We ran DFT-LDA on ScSnSe₂I in No. 119 and found that its hole mass (harmonic mean over directions) is 0.194 m_e.

We ran rev-vdW-DF2 on Y2Sc3AlN6 in Cm and found that its hole mass (harmonic mean over directions) is 0.517 m_e.

We ran DFT-LDA on Ti₂Si₃C₅ in No. 156 (under uniaxial strain of +0.8% in the [11̄00] direction) (remark: doubtful) and found that its hole mass (harmonic mean over directions) is 0.724 m_e.

We ran GGA-PBEsol on ScTaO4 in Cmmm and found that its hole mass (harmonic mean over directions) is 2.112 m_e, its shear modulus (Hill average) is 95.18 GPa, its Young's modulus (Hill average) is 246.9 GPa, its Poisson's ratio (Hill average) is 0.297 and its longitudinal speed of sound in a polycrystal is 6.976 km/s.